Computed values

We ran the study of adsorption in HSE06+D4 (starting from r²SCAN's structures) on the (31-1) surface of Nb2Cr2C3 (C2/m) and found that its adsorption energy of hydrogen from HSE06 with the D4 dispersion correction is -1.06 eV, its adsorption energy of nitrogen from HSE06 with the D4 dispersion correction is -1.30 eV and its hydrogen adsorption energy minus nitrogen adsorption energy using HSE06 with the D4 dispersion correction is 0.23 eV.
We ran the study of adsorption in HSE06+D4 (starting from r²SCAN's structures) on the (10-1) surface of CoSc2Si2 (#12) and found that its adsorption energy of hydrogen from HSE06 with the D4 dispersion correction is -1.249 eV.
When the (101) surface of C3Ti2Zr2 (#12) is calculated with the study of adsorption in HSE06+D4 (starting from r²SCAN's structures), the adsorption energy of hydrogen from HSE06 with the D4 dispersion correction is -1.12 eV, the adsorption energy of nitrogen from HSE06 with the D4 dispersion correction is -2.68 eV and the hydrogen adsorption energy minus nitrogen adsorption energy using HSE06 with the D4 dispersion correction is 1.565 eV.
When the (0001) surface of Ca3GaN3 (#176) is calculated with the study of adsorption in HSE06+D4 (starting from r²SCAN's structures) (remark: at this coverage), the adsorption energy of hydrogen from HSE06 with the D4 dispersion correction is -0.31 eV.
When the (102) surface of B3Mo5 (#140) is calculated with the study of adsorption in HSE06+D4 (starting from r²SCAN's structures), the adsorption energy of hydrogen from HSE06 with the D4 dispersion correction is -1.24 eV.
When the (111) surface of ZrZnGa2 (P4/mmm) is calculated with the study of adsorption in HSE06+D4 (starting from r²SCAN's structures), the adsorption energy of hydrogen from HSE06 with the D4 dispersion correction is -0.46 eV.
When the (11-21) surface of GeOsZr (#189) is calculated with the study of adsorption in HSE06+D4 (starting from r²SCAN's structures), the adsorption energy of hydrogen from HSE06 with the D4 dispersion correction is -1.51 eV.
We ran the study of adsorption in HSE06+D4 (starting from r²SCAN's structures) on the (117) surface of one-dimensional long-period superstructure PdCu3 (P4/mmm) and found that its adsorption energy of hydrogen from HSE06 with the D4 dispersion correction is -0.51 eV, its CO adsorption energy (HSE06+D4) is -1.44 eV and its HSE06+D4 adsorption energy difference ΔE_H* − ΔE_CO* is 0.93 eV.
We ran the study of adsorption in HSE06+D4 (starting from r²SCAN's structures) on the (201) surface of C5N3Ti16 (#8) (remark: on one of two sides that nearly tie) and found that its adsorption energy of hydrogen from HSE06 with the D4 dispersion correction is -1.60 eV, its adsorption energy of nitrogen from HSE06 with the D4 dispersion correction is -4.45 eV and its hydrogen adsorption energy minus nitrogen adsorption energy using HSE06 with the D4 dispersion correction is 2.86 eV.
We ran the study of adsorption in HSE06+D4 (starting from r²SCAN's structures) on the (112) surface of Mg2Pd8Sb (#12) and found that its adsorption energy of hydrogen from HSE06 with the D4 dispersion correction is -0.69 eV, its adsorption energy of sulfur from HSE06 with the D4 dispersion correction is -1.51 eV and its hydrogen adsorption energy minus sulfur adsorption energy using HSE06 with the D4 dispersion correction is 0.82 eV.
When the (010) surface of AlCsSe2 (#15) is calculated with the study of adsorption in HSE06+D4 (starting from r²SCAN+rVV10's structures), the adsorption energy of hydrogen from HSE06 with the D4 dispersion correction is 2.05 eV.
When the (112) surface of La2Ni4AgGe3 (P-4m2) is calculated with the study of adsorption in HSE06+D4 (starting from r²SCAN's structures), the adsorption energy of hydrogen from HSE06 with the D4 dispersion correction is -0.59 eV, the CO adsorption energy (HSE06+D4) is -1.71 eV and the HSE06+D4 adsorption energy difference ΔE_H* − ΔE_CO* is 1.12 eV.
We ran the study of adsorption in HSE06+D4 (starting from r²SCAN's structures) on the (201) surface of Au2Ho2In (#127) and found that its adsorption energy of hydrogen from HSE06 with the D4 dispersion correction is -0.68 eV, its adsorption energy of nitrogen from HSE06 with the D4 dispersion correction is -0.97 eV and its hydrogen adsorption energy minus nitrogen adsorption energy using HSE06 with the D4 dispersion correction is 0.29 eV.
We ran the study of adsorption in HSE06+D4 (starting from r²SCAN+rVV10's structures) on the (100) surface of CsAlTe3 (P21/c) and found that its adsorption energy of hydrogen from HSE06 with the D4 dispersion correction is 1.03 eV.
We ran the study of adsorption in HSE06+D4 (starting from r²SCAN's structures) on the (20-21) surface of Al3Rh2Sr (#191) and found that its adsorption energy of hydrogen from HSE06 with the D4 dispersion correction is -0.64 eV, its adsorption energy of sulfur from HSE06 with the D4 dispersion correction is -2.863 eV and its hydrogen adsorption energy minus sulfur adsorption energy using HSE06 with the D4 dispersion correction is 2.22 eV.
When the (0001) surface of AlSnTi6 (#187) is calculated with the study of adsorption in HSE06+D4 (starting from r²SCAN's structures) (remark: on one of two sides that nearly tie), the adsorption energy of hydrogen from HSE06 with the D4 dispersion correction is -1.66 eV.
We ran the study of adsorption in HSE06+D4 (starting from r²SCAN+rVV10's structures) on the (001) surface of Mo2S3Se (#11) (slab: large) and found that its adsorption energy of hydrogen from HSE06 with the D4 dispersion correction is 1.65 eV.
When the (110) surface of In6Ni4Y (#121) is calculated with the study of adsorption in HSE06+D4 (starting from r²SCAN's structures), the adsorption energy of hydrogen from HSE06 with the D4 dispersion correction is -0.88 eV, the CO adsorption energy (HSE06+D4) is -2.45 eV and the HSE06+D4 adsorption energy difference ΔE_H* − ΔE_CO* is 1.57 eV.
When the (112) surface of Ir3Si (#63) is calculated with the study of adsorption in HSE06+D4 (starting from r²SCAN's structures), the adsorption energy of hydrogen from HSE06 with the D4 dispersion correction is -0.807 eV.